rhombohedral ordered K0.5Na0.5NbO3 [R3m], [0001], [1-100] shear strain component = +1.2% / DFT-PBE / elastic strain energy 0.071 meV/atom / shear stress component 0.176 GPa
trigonal ordered Mg0.5Zn0.5S0.5Se0.5 [P3m1], (0001) plane strained biaxially by -1.5% / PET-OMAD-S (machine-learned potential) / elastic strain energy 3.382 meV/atom / average in-plane normal stress (+ tensile, − compressive) -1.639 GPa
tetragonal ordered Zr0.5Ti0.5O2 [I-4m2], (001) plane strained biaxially by +0.8% / rigid-ion Morse (force field) / elastic strain energy 2.116 meV/atom / average in-plane normal stress (+ tensile, − compressive) 3.219 GPa
MgZn2O3 [P3m1], -1.5% biaxial strain in the (10-10) plane / DFT (LDA) / elastic strain energy 2.768 meV/atom / average in-plane normal stress (+ tensile, − compressive) -2.526 GPa
monoclinic ordered Ga0.75Al0.25N [Pm], +2% biaxial strain parallel to (001), zero out-of-plane strain / GFN1-xTB (tight binding) / elastic strain energy 7.172 meV/atom / average in-plane normal stress (+ tensile, − compressive) 4.248 GPa
orthorhombic ordered W0.75Mo0.25Se2 [Pmm2], uniaxial strain ε = -1.5% along [010] / PET-OMat-S+D3(BJ) (machine-learned potential) / elastic strain energy 0.900 meV/atom / σ (uniaxial, tension positive) -1.000 GPa
orthorhombic MgCd2SnO4 [Amm2], uniaxial strain ε = +2% along [010] / MACE-MPA-0+D3(BJ) (machine-learned potential) (remark: doubtful: it relaxed to a cell whose proportions differ from the given one's by over 8%) / elastic strain energy 0.922 meV/atom / σ (uniaxial, tension positive) 0.998 GPa
2H-aluminum nitride, [0001], [1-100] shear strain component = +0.75% / DFT-PBEsol / elastic strain energy 0.202 meV/atom / shear stress component 0.837 GPa
tungsten disulphide (WS2), two-dimensional crystal, in-plane strain: +0.5%, biaxial / Stillinger-Weber (force field) / elastic strain energy 0.680 meV/atom / mean in-plane 2D stress (positive = tensile) 0.764 N/m
WZ indium(III) phosphide, [11-20], [1-100] shear strain component = +6.75% / PET-OMat-S (machine-learned potential) / elastic strain energy 11.51 meV/atom / shear stress component 2.069 GPa
monoclinic lanthanum lutetium oxide (LaLuO3) [C2/m], uniaxial strain ε = +0.75% along [010] / MACE-MPA-0 (machine-learned potential) / elastic strain energy 0.245 meV/atom / σ (uniaxial, tension positive) 0.707 GPa
monoclinic Al2PCl2Br [P2/m], [001], [010] shear strain component = +1.5% / PBE+D3(BJ) / elastic strain energy 0.158 meV/atom